HSE06-D3//r²SCAN+rVV10 run on NH2 adsorbed on GaN(0001) with 3/4 of the surface Ga atoms capped by H, coverage 0.95 per nm², reacted: NH3 (with H from the surface, on Ga) (remark: not checked against measurements; the slab has an unscreened polarization field; other products may be lower) finished: reactive adsorption energy E_ads vs. gas-phase adsorbate (more negative = stronger binding) = -3.26 eV
HSE06-D3//r²SCAN+rVV10 run on ClF3/wz-ZnO(10-10) (clean), coverage 0.75 per nm², reacted: split into F2Cl (on O and Zn) and F (on Zn), 1 Cl-F bond opened (remark: not checked against measurements; other products may be lower) finished: reactive adsorption energy E_ads vs. gas-phase adsorbate (more negative = stronger binding) = -2.84 eV
RPBE-D3//r²SCAN+rVV10 run on HfCp(NMe2)3 adsorbed on bare β-Si3N4(0001), coverage 0.67 per nm², reacted: split into HfC11H22N3 (on N and Si) and H (on N), 1 C-H bond opened (remark: not checked against measurements; the surface is metastable, as it has a lower form; other products may be lower) finished: reactive adsorption energy E_ads vs. gas-phase adsorbate (more negative = stronger binding) = -5.34 eV
HSE06-D3//r²SCAN+rVV10 run on Zr(NEtMe)4 adsorbed on hydroxylated rutile SnO2(110), with 4.7 terminal OH and 4.7 bridging OH per nm², coverage 0.58 per nm², reacted: ZrC12H33N4 (with H from the surface, on O) (remark: not checked against measurements; depends on the slab's thickness; other products may be lower) finished: reactive adsorption energy E_ads vs. gas-phase adsorbate (more negative = stronger binding) = -2.31 eV
RPBE-D3//r²SCAN+rVV10 run on SiMe3F adsorbed on bare monoclinic HfO2(-111), coverage 0.76 per nm², reacted: split into SiC3H9 (on O) and F (on Hf), 1 Si-F bond opened (remark: not checked against measurements; other products may be lower) finished: reactive adsorption energy E_ads vs. gas-phase adsorbate (more negative = stronger binding) = -1.70 eV
r²SCAN+rVV10 run on NH2 on Ge(100)-(2×1) where every dimer carries one SH on one atom and one H on the other, the SH always on the same side of the row, coverage 0.78 per nm², reacted: NH3 (with H from the surface, on Ge) (remark: not checked against measurements; electrons probably enter the slab's conduction band, so it's sensitive to the cell and method; other products may be lower) finished: reactive adsorption energy E_ads vs. gas-phase adsorbate (more negative = stronger binding) = -2.12 eV